Simulation summary

Crystal, Symmetry, Method, Remark, Result
V4Co5As5, I-4, r2SCAN meta-GGA, signs depend on the cell's orientation, piezoelectric strain coefficient (d14) 7.9 pC/N; piezoelectric strain coefficient (d15) -5.7 pC/N; piezoelectric strain coefficient (d31) -2.5 pC/N; piezoelectric strain coefficient (d36) 7.8 pC/N
CaCu2SiS4, I-42m, r2SCAN meta-GGA, signs depend on the cell's orientation, piezoelectric strain coefficient (d14) -10.9 pC/N; piezoelectric strain coefficient (d36) -111 pC/N
MgCdTe2, P3m1, r2SCAN+rVV10 and r2SCAN, signs depend on the cell's orientation, piezoelectric strain coefficient (d15) 8.5 pC/N; piezoelectric strain coefficient (d22) 0.6 pC/N; piezoelectric strain coefficient (d31) 2.8 pC/N; piezoelectric strain coefficient (d33) -5.3 pC/N
BiO(NO3), Aem2, r2SCAN+rVV10 and r2SCAN, signs depend on the cell's orientation, piezoelectric strain coefficient (d15) 13.7 pC/N; piezoelectric strain coefficient (d24) 39.1 pC/N; piezoelectric strain coefficient (d31) -5.4 pC/N; piezoelectric strain coefficient (d32) 8.7 pC/N; piezoelectric strain coefficient (d33) 20.4 pC/N
Sc4C3, I-43d, r2SCAN meta-GGA, signs depend on the cell's orientation, piezoelectric strain coefficient (d14) 19.9 pC/N
Ag3NbSe2S2, Cmm2, r2SCAN+rVV10 and r2SCAN, signs depend on the cell's orientation, piezoelectric strain coefficient (d15) 7.1 pC/N; piezoelectric strain coefficient (d24) -8.5 pC/N; piezoelectric strain coefficient (d31) 3.2 pC/N; piezoelectric strain coefficient (d32) -3.3 pC/N; piezoelectric strain coefficient (d33) 0.0 pC/N
RbAu(IO3)4, C2, r2SCAN meta-GGA, signs depend on the cell's orientation, piezoelectric strain coefficient (d34) -30.9 pC/N; piezoelectric strain coefficient (d36) -16.7 pC/N
BaAl4S7, Pmn2_1, r2SCAN meta-GGA, signs depend on the cell's orientation, piezoelectric strain coefficient (d15) 11.2 pC/N; piezoelectric strain coefficient (d24) 6.0 pC/N; piezoelectric strain coefficient (d31) 2.9 pC/N; piezoelectric strain coefficient (d32) 2.5 pC/N; piezoelectric strain coefficient (d33) -5.8 pC/N